DFT results

compound, case, method, remark, result
"O*-mediated conversion of methylcyclopentadienyl (MeCp*) to cyclo[C(CH2)CHCHCHCH]* with formation of OH*, on Ir(100)", -, harmonic transition-state theory on RPBE//rev-vdW-DF2, "the barrier may be too low, as DFT didn't follow the whole path", "log10 of the forward rate constant in s⁻¹ (200 °C, per site at unit coverages) 5.6; log10 of the forward rate constant in s⁻¹ (300 °C, per site at unit coverages) 6.8; log10 of the forward rate constant in s⁻¹ (400 °C, per site at unit coverages) 7.5; log10 of the backward rate constant in s⁻¹ (300 °C, per site at unit coverages) 4.3"
decomposition of adsorbed Al(CH3)3 to adsorbed Al(CH3)2 and CH3 over the ruthenium (10-15) surface with 7.4 preadsorbed CH3 per square nanometer, 1.35 nm² surface supercell, harmonic transition-state theory on r2SCAN+rVV10//rev-vdW-DF2, "the same calculation in rev-vdW-DF2 missed its lab check on clean surfaces' barriers; a bond is so stretched that an adsorbate may be little more than its pieces; the layer rearranges into a higher form than its reference, and a lower one may exist; an adsorbed state may be short-lived; may be too fast, as any rise to the separated fragments isn't counted", log10 of the forward rate constant in s⁻¹ (200 °C) 9.1; log10 of the forward rate constant in s⁻¹ (300 °C) 9.8; log10 of the forward rate constant in s⁻¹ (400 °C) 10.2
surface reaction COH_ads → CO_ads + H_ads on tetragonal MoSi2(110) terminated by both Mo and Si atoms, -, harmonic transition-state theory on rev-vdW-DF2, this method missed its lab check on barriers, "log10 of the forward rate constant in s⁻¹ (200 °C) 4.9; log10 of the forward rate constant in s⁻¹ (300 °C) 6.3; log10 of the forward rate constant in s⁻¹ (400 °C) 7.3; log10 of the backward rate constant in s⁻¹ (300 °C, per site at unit coverages) -3.0"
"loss of Br from adsorbed Al(CH3CH(CH2)CH3)Br to the Al-terminated (110) surface of D023 ZrAl3, leaving Al(CH3CH(CH2)CH3)*", -, harmonic transition-state theory on r2SCAN+rVV10//rev-vdW-DF2, the same calculation in rev-vdW-DF2 missed its lab check on barriers, "log10 of the forward rate constant in s⁻¹ (200 °C) 10.9; log10 of the forward rate constant in s⁻¹ (300 °C) 11.1; log10 of the forward rate constant in s⁻¹ (400 °C) 11.3; log10 of the backward rate constant in s⁻¹ (300 °C, per site at unit coverages) 11.0"
formation of 2 H* from surface-bound H2 on the (321) facet of Mo with 2.4 Cp rings per nm² already adsorbed, 1.67 nm² surface supercell, harmonic transition-state theory on rev-vdW-DF2, this method missed its lab check on clean surfaces' barriers; the layer has a lower arrangement that the search missed, "log10 of the forward rate constant in s⁻¹ (200 °C) 12.8; log10 of the forward rate constant in s⁻¹ (300 °C) 12.9; log10 of the forward rate constant in s⁻¹ (400 °C) 12.9; log10 of the backward rate constant in s⁻¹ (300 °C, per site at unit coverages) 4.8; log10 of the reaction probability per collision from the gas (300 °C, if the layer doesn't block it) 0.0"
"COH* → OH* + C* on an Si-terminated (210) surface of HfSi, with the axis convention b < c < a", -, harmonic transition-state theory on rev-vdW-DF2, this method missed its lab check on barriers, log10 of the forward rate constant in s⁻¹ (200 °C) 6.9; log10 of the forward rate constant in s⁻¹ (300 °C) 8.0; log10 of the forward rate constant in s⁻¹ (400 °C) 8.8
the reaction CH2CH(CH2)O* → CH2CH(CH)O* + H* on Rh(100), -, harmonic transition-state theory on r2SCAN+rVV10//rev-vdW-DF2, the same calculation in rev-vdW-DF2 missed its lab check on barriers, "log10 of the forward rate constant in s⁻¹ (200 °C) 7.4; log10 of the forward rate constant in s⁻¹ (300 °C) 8.4; log10 of the forward rate constant in s⁻¹ (400 °C) 9.1; log10 of the backward rate constant in s⁻¹ (300 °C, per site at unit coverages) 7.5"
surface reaction SiClI2_ads → SiI2_ads + Cl_ads on NiSi(010) terminated by both Ni and Si atoms (axis convention b < a < c), -, harmonic transition-state theory on RPBE//rev-vdW-DF2, -, "log10 of the forward rate constant in s⁻¹ (200 °C) 8.7; log10 of the forward rate constant in s⁻¹ (300 °C) 9.4; log10 of the forward rate constant in s⁻¹ (400 °C) 9.9; log10 of the backward rate constant in s⁻¹ (300 °C, per site at unit coverages) 2.8"
reaction Al(CH3)2Cl* + NiCl2* → Al(CH3)2Cl2* + NiCl* on the Al-terminated Ni2Al3(10-11) surface, -, harmonic transition-state theory on rev-vdW-DF2, "this method missed its lab check on barriers; a lower path, on which other bonds change too, may exist", "log10 of the forward rate constant in s⁻¹ (200 °C, per site at unit coverages) 3.7; log10 of the forward rate constant in s⁻¹ (300 °C, per site at unit coverages) 5.3; log10 of the forward rate constant in s⁻¹ (400 °C, per site at unit coverages) 6.5; log10 of the backward rate constant in s⁻¹ (300 °C, per site at unit coverages) 5.3"
conversion of (acac)Al(CH3CH(CH2)CH3)2* to (acac)Al(CH3CH(CH2)CH3)* plus CH3CH(CH2)CH3* on RuAl(110) terminated by both Al and Ru atoms, acac: acetylacetonate, harmonic transition-state theory on RPBE//rev-vdW-DF2, "the reactant is unbound in this method, so this means little", log10 of the forward rate constant in s⁻¹ (200 °C) 5.7; log10 of the forward rate constant in s⁻¹ (300 °C) 6.9; log10 of the forward rate constant in s⁻¹ (400 °C) 7.8
formation of SiI3* and iPr-amd* from SiI3N(C(CH3)(NCH(CH3)2))(CH(CH3)2)* on the CoSi2(110) surface terminated by Co and Si atoms, "iPr-amd: N,N'-diisopropylacetamidinate", harmonic transition-state theory on RPBE//rev-vdW-DF2, "a lower, chelated state may have been missed; the reactant is unbound in this method, so this means little", log10 of the forward rate constant in s⁻¹ (200 °C) -2.1; log10 of the forward rate constant in s⁻¹ (300 °C) 0.5; log10 of the forward rate constant in s⁻¹ (400 °C) 2.3
the reaction Cu(dmap)2* → Cu(dmap)* + dmap* on Al-terminated θ-CuAl2(001) precovered with 10.9 O per nm², "1.83 nm² cell, dmap: 1-dimethylamino-2-propoxide", harmonic transition-state theory on rev-vdW-DF2, "this method missed its lab check on clean surfaces' barriers; the surface itself rearranges; the layer rearranges into a higher form than its reference, and a lower one may exist; an adsorbed state may be short-lived; it may split as it lands; the layer has a lower arrangement that the search missed", log10 of the forward rate constant in s⁻¹ (200 °C) 8.0; log10 of the forward rate constant in s⁻¹ (300 °C) 8.6; log10 of the forward rate constant in s⁻¹ (400 °C) 9.0
the reaction Ti(N(CH3)2)2Cl2* + H* → Ti(N(CH3)2)Cl2* + HN(CH3)2* on Si/Ti-terminated C54-TiSi2(131) (axes a < b < c), -, harmonic transition-state theory on RPBE//rev-vdW-DF2, -, "log10 of the forward rate constant in s⁻¹ (200 °C, per site at unit coverages) 2.8; log10 of the forward rate constant in s⁻¹ (300 °C, per site at unit coverages) 4.8; log10 of the forward rate constant in s⁻¹ (400 °C, per site at unit coverages) 6.2; log10 of the backward rate constant in s⁻¹ (300 °C, per site at unit coverages) -10.4"
reaction Cu(dmap)* → Cu* + dmap* on Al/Cu-terminated η2-CuAl(001) (axes b < c < a), dmap: 1-dimethylamino-2-propoxide, harmonic transition-state theory on rev-vdW-DF2, this method missed its lab check on barriers; the surface itself rearranges; DFT didn't follow the whole path, "log10 of the forward rate constant in s⁻¹ (200 °C) 7.0; log10 of the forward rate constant in s⁻¹ (300 °C) 7.9; log10 of the forward rate constant in s⁻¹ (400 °C) 8.6; log10 of the backward rate constant in s⁻¹ (300 °C, per site at unit coverages) 8.5"
reaction SiH4* → SiH3* + H* on Si-terminated IrSi(011) (axes b < a < c) precovered with 4.4 PF3 per nm², 1.57 nm² surface supercell, harmonic transition-state theory on r2SCAN+rVV10//rev-vdW-DF2, the same calculation in rev-vdW-DF2 missed its lab check on clean surfaces' barriers; the saddle is mainly another motion than the bond's breaking, "log10 of the forward rate constant in s⁻¹ (200 °C) 10.2; log10 of the forward rate constant in s⁻¹ (300 °C) 10.4; log10 of the forward rate constant in s⁻¹ (400 °C) 10.5; log10 of the reaction probability per collision from the gas (300 °C, if the layer doesn't block it) -1.7"
elementary step SiCl3I* + * → SiCl2I* + Cl* on Mo5Si3(110) with Si termination, -, harmonic transition-state theory on r2SCAN+rVV10//rev-vdW-DF2, the same calculation in rev-vdW-DF2 missed its lab check on barriers; DFT didn't follow the whole path, "log10 of the forward rate constant in s⁻¹ (200 °C) 9.5; log10 of the forward rate constant in s⁻¹ (300 °C) 10.1; log10 of the forward rate constant in s⁻¹ (400 °C) 10.4; log10 of the backward rate constant in s⁻¹ (300 °C, per site at unit coverages) -1.2; log10 of the reaction probability per collision from the gas (300 °C) -1.2"